First-principles data

[r²SCAN] (001)-oriented YCuOTe surface in P4/nmm, outermost layer a half layer of Cu, subsurface Te: surface energy per unit area = 0.7 J/m²
[r²SCAN] (101)-oriented Nb₃B₄ surface in Immm, outermost layer B, subsurface Nb and B: surface energy per unit area = 3.4 J/m²
[r²SCAN] MgB4O7 in Cmcm, (100) surface, ending in O over B: surface energy per unit area = 0.9 J/m²
[r²SCAN] (100)-oriented sulvanite-type Cu₃VSe₄ surface, outermost layer a half layer of Cu, subsurface 2 Se: surface energy per unit area = 0.5 J/m²
[r²SCAN] (001)-oriented SrAu₃Ga₄ surface in P4/mmm, outermost layer a half layer of Sr, subsurface Au: surface energy per unit area = 1.0 J/m²
[r²SCAN+rVV10] Cu2MgSnTe4 in I-42m, (001) surface, ending in half a plane of Cu over 2 Te: surface energy per unit area = 0.4 J/m²
[r²SCAN] Ir2S3 in Pbcn, (010) surface, ending in S over 2 S: surface energy per unit area = 1.5 J/m²
[r²SCAN] Rh3ZnIn3 in R-3m, (01-12) surface, ending in half a plane of RhZnIn over Rh2In2: surface energy per unit area = 1.3 J/m²
[r²SCAN] (112̄0)-oriented NaNd₃GeS₇ surface in P6₃, outermost layer a half layer of Na₂Ge₂S₂, subsurface 2 S: surface energy per unit area = 0.8 J/m²
[r²SCAN+rVV10] (100)-oriented Sr₅As₄ surface in Cmce, outermost layer As, subsurface 2 Sr: surface energy per unit area = 0.8 J/m²
[r²SCAN+U] (0001)-oriented Al₄Cr₂O₉ surface in P3̄c1, outermost layer Al, subsurface 3 O: surface energy per unit area = 1.8 J/m²
[r²SCAN] (100)-oriented BaPtCd₂ surface in Cmcm, outermost layer BaPtCd₂, subsurface BaPtCd₂: surface energy per unit area = 0.8 J/m²
[r²SCAN] Sc4TiN4 in I4/m, (101) surface, ending in Sc over N, Sc and N: surface energy per unit area = 1.9 J/m²
[r²SCAN] (100)-oriented W₃P surface in I4̄2m, outermost layer W, subsurface P, 2 W and 2 W: surface energy per unit area = 2.5 J/m²
[r²SCAN] (001)-oriented LiErO₂ surface in I4₁/amd, outermost layer O, subsurface LiEr: surface energy per unit area = 0.8 J/m²
[r²SCAN] (112̄0)-oriented Nd(ClO₄)₃ surface in P6₃/m, outermost layer O, subsurface 2 O, a half layer of Cl₂O₂, 2 O, Cl, 2 O and Cl: surface energy per unit area = 0.2 J/m²